DFT results

HSE06 hybrid DFT gives a (11-20)-cut slab of TlCdInBr6 (about 10 Å thick, with Cl for the outermost Br) an ionization potential of 7.77 eV.
HSE06 hybrid DFT predicts that a (11-20) slab of PbS (lead(II) sulfide) in P6_3/mmc (10.2 Å film) has an ionization potential of 4.45 eV. As measured, PbS (Fm-3m) has an ionisation energy of 5 eV (photoemission threshold).
r2SCAN meta-GGA predicts that a (010) slab of CdZn4Se3Te2 in Imm2 (8.4 Å film) has an ionization potential of 5.31 eV.
PBEsol+D3(BJ) gives a (11-20) slab of In3GaPAs3 in P3m1 (8.4 Å film) an ionization potential of 5.16 eV.
N12-SX gives a two-dimensional crystal of ZrBrCl in R3m (2 layers) (remark: doubtful) an ionization potential of 4.23 eV.
HSE06 hybrid DFT predicts that a (010) film of CdNiF4 (about 10 Å thick ({110} on the underlying tetragonal axes)) has an ionization potential of 8.50 eV.
r2SCAN+rVV10 gives a (110) slab of GaVO4 (gallium vanadate) in Cmcm (4.6 Å film) an ionization potential of 8.70 eV.
DFT (PBEsol) gives a (110) slab of KTaN2 in I-42d (6.1 Å film) an ionization potential of 3.47 eV.
HSEsol+SOC gives a (110) slab of CdF2 (cadmium(II) fluoride) in P4_2/mnm (14.5 Å film) an ionization potential of 9.47 eV. Experiment gives CdF2 (Fm-3m) an ionisation energy of 11.7 eV (photoemission threshold, Ar-sputtered and annealed surface, UPS).
r2SCAN meta-GGA predicts that a (100) slab of CsCaBr3 (caesium calcium bromide) in Cmcm (8.6 Å film) has an ionization potential of 6.08 eV.
HISS predicts that a (100) slab of MgBiS2Br in C2/m (18.9 Å film) has an ionization potential of 6.07 eV.
r2SCAN meta-GGA gives the neutral point defect V_Sr in a sheet of Sr2CaI6 (45-atom cell) an ionization potential of 6.75 eV.
DFT (PBEsol) gives a (010) slab of AuSnSbTe3 in P2_1/m (8.6 Å film) an ionization potential of 4.69 eV.
rVV10 gives a sheet of CuTeSeCl in P21/c (1 layer) an ionization potential of 5.41 eV.
r2SCAN meta-GGA gives a sheet of GeTe in P3m1 (1 layer) (remark: doubtful) an ionization potential of 5.54 eV.
r2SCAN+rVV10 gives a (010) slab of GeSi5 in P2_1/m (7.7 Å film, hydrogen-capped) an ionization potential of 4.82 eV.